Simulation summary

## Si-doped Σ11(113)[1-10] symmetric tilt grain boundary in bcc W, on W sites, solute coverage 3.0 atoms/nm²
PBEsol + Landauer transport results
remark: the same calculation in r2SCAN missed its lab check on pure metals' clean boundaries; the functionals differ widely on the added resistance; may not be converged
additional specific resistance due to the solute: 0.27 fΩ m²
RA: 1.51 fΩ m²
⟨R⟩, average electron reflection probability: 58.6 %
specific Landauer conductance (per unit area): 0.3885 ×10¹⁵ S/m²

## HfO2, recoiling O atom, monoclinic baddeleyite structure, axes a < b < c, β = 99°, bonded to 4 Hf, 192-atom cell at 0 K, kicked along [-0.2 -0.29 -1], 33° from pointing at a bonded neighbour, on a line that passes 0.9 Å from the O atom 2.5 Å ahead, one trajectory after a recoil of 42.8 eV
r2SCAN molecular dynamics results
instantaneous KE of the primary recoil (t = 27.77 fs): 5.68 eV
instantaneous KE of the primary recoil (t = 42.01 fs): 3.03 eV
instantaneous KE of the primary recoil (t = 63.7 fs): 0.48 eV
instantaneous KE of the primary recoil (t = 93.75 fs): 0.66 eV
instantaneous KE of the primary recoil (t = 139.35 fs): 1.19 eV
instantaneous KE of the primary recoil (t = 209.13 fs): 0.20 eV